Crystal; Space group; System; Method; Remark; Result
TaHf₂S₃Se₃; Cm, no. 8; -; DFT-HSE06; -; calculated band gap 0.00 eV
CoPd4Ni8; C2/m; -; EAM (force field); without LO-TO splitting; highest zone-center phonon frequency 268 cm⁻¹
ScBiO4; Cmmm; +1% biaxial strain in the (010) plane, other dimensions held; DFT-HSE06; -; calculated band gap 1.67 eV
FeTeMoO₆; P2₁2₁2, no. 18; -; PBEsol+DMFT; not the ground state; calculated band gap 1.10 eV
A15 V₃Ge; Pm3̄n, no. 223; +0.5% [110] uniaxial strain; DFT-r2SCAN; -; "density 7.040 g/cm³; mean distance to the nearest neighbour 2.434 Å; shortest distance from Ge to its first shell of neighbours 2.646 Å; longest distance from Ge to its first shell of neighbours 2.651 Å; mean transverse strain -0.202 %"
Pb₂Lu₂O₅; P4/mmm, no. 123; -; MACE-MPA-0 (machine-learned potential); -; formation energy -2.42 eV per atom
Co₂PdSiO₄; Fmm2, no. 42; -3% biaxial strain parallel to (001); DFT-PBEsol; -; volume 11.1 Å³ per atom
Al5BNP3As2; Pm; -; DFT (LDA); doubtful: it includes the strain energy of another functional's geometry; formation energy -0.44 eV per atom
Rh₂AuGe; Fm3̄m, no. 225; -; DFT-PBEsol; -; volume 14.8 Å³ per atom
In₅PAs₄; Imm2, no. 44; +2.25% biaxial strain parallel to (100); DFT-PBEsol; -; calculated band gap 0.00 eV
CaZn₂Si₂; I4/mmm, no. 139; -; DFT-r2SCAN; -; density of states within about 0.2 eV of the Fermi level 0.171 states/eV per atom
LiSr₂AgP₂; P6̄m2, no. 187; -; DFT-PBEsol; -; bulk modulus 56 GPa